DFT results

monolayer NbOClI of NbOI2 type, Cl-top and I-bottom, in a form with the cell's two metals shifted opposite ways, on its own relaxed lattice | r2SCAN+rVV10 (remark: not checked against measurements) | total energy with respect to the polar structure: 1.24 meV per 8-atom cell
single-layer TiOF2 with the NbOI2-type structure, in a form with the cell's two metals shifted opposite ways, on the polar form's lattice | r2SCAN+rVV10 (remark: not checked against measurements; the polar form is unstable) | total energy with respect to the polar structure: -40.95 meV per 8-atom cell